compound & space group & case & lab value & theory & result \\
\hline
Cr4O5(OH)3 & Pm & - & - & r²SCAN+U & theoretical density 4.60 g cm⁻³; total density of states (TDOS) at E$_{F}$ 0.061 per eV per atom \\
CdZnCl$_{4}$ & P2/c, no. 13 & - & - & r²SCAN+rVV10 & theoretical density 3.87 g cm⁻³; energy relative to competing phases 18 meV/atom; cohesive energy (E$_{coh}$) 2.78 eV/atom \\
RbSnClF$_{2}$ & Cm, no. 8 & - & - & evGW0 from PBE & smallest direct gap from eigenvalue self-consistent GW0 6.18 eV \\
Tb$_{2}$MgS$_{4}$ & Pbam, no. 55 & - & - & DFT-r2SCAN & ΔH$_{f}$ -2.16 eV/atom \\
CsSnSb & Imm2, no. 44 & - & - & r²SCAN+rVV10 & volume 40.4 Å³/atom \\
La$_{5}$Pt$_{2}$Pb & I4/mcm, no. 140 & - & - & DFT-PBE & magnetization M 0.00 Bohr magnetons per atom \\
LaPtGe & P-6m2 & compare: structure & - & BEEF-vdW & formation energy calculated with the BEEF-vdW functional -1.063 eV/atom; σ(ΔE$_{f}$) over the BEEF-vdW ensemble 0.099 eV/atom; standard deviation σ of ΔE vs. the lower-energy crystal structure in the trial report 17 meV/atom; fraction of the ensemble placing it below the lower-energy structure in its trial report 35 % \\
Rb$_{2}$Mo$_{6}$Se$_{3}$S$_{3}$ & P$\bar{6}$, no. 174 & - & - & r²SCAN+rVV10 & volume 22.9 Å³/atom \\
boroethane & C2/m, no. 12 & - & B2H6 (phase not stated): density 0.577 g/cm³ (90 K) & optB86b-vdW & theoretical density 0.63 g cm⁻³; energy relative to competing phases 11 meV/atom \\
Mg$_{3}$AlBN$_{4}$ & P2/m, no. 10 & - & - & DFT-PBE & volume 12.0 Å³/atom \\
Ta$_{2}$VO$_{6}$ & P4$_{2}$/mnm, no. 136 & - & - & PBEsol+DMFT at 600 K, paramagnetic & largest instantaneous local magnetic moment along one axis from DMFT 3.00 Bohr magnetons; largest PM-state long-lived site magnetic moment along one axis calculated with DMFT 2.9 Bohr magnetons; DMFT band gap in the paramagnetic phase 2.3 eV \\
KHo$_{2}$CuSe$_{4}$ & Cmcm, no. 63 & - & - & DFT-r2SCAN & ΔH$_{f}$ -1.76 eV/atom \\